compound & space group & system & method & substitution energy [eV] \\
\hline
Zr2Ti2VC5 (zirconium titanium vanadium carbide) & R-3m & substitutional B impurity at the C site (next to 3 Ti and 3 Zr), 1/20 substitution & hybrid DFT (HSE06) & 1.19 \\
Sc4InN3 (scandium indium nitride) & P63/mmc & substitutional Ta impurity at the Sc site (3-fold site), 1/24 substitution & PET-MAD-S 1.6 (machine-learned potential) & 1.69 \\